{"formula": "takedaite (tricalcium diborate)", "xc": "r²SCAN", "lattice thermal conductivity along the a axis at 300 K from the Boltzmann transport equation with r2SCAN [W/mK]": 2.12, "lattice thermal cond. κ_latt ∥ b (T = 300 K, r2SCAN, Boltzmann eq.) [W/mK]": 2.12, "lattice contribution to the c-axis thermal conductivity at 300 K from Boltzmann transport theory at the r2SCAN level [W/mK]": 1.98, "mean free path above which phonons carry half of the heat at 300 K (Boltzmann transport, r²SCAN) [nm]": 1.7, "mean κ_lat at 300 K with no phonon–isotope scattering (r2SCAN phonon BTE) [W/mK]": 2.22, "four-phonon (4ph) share of scattering among the phonons responsible for heat transport at 300 K from the Peierls–Boltzmann equation in r2SCAN [%]": 21.0}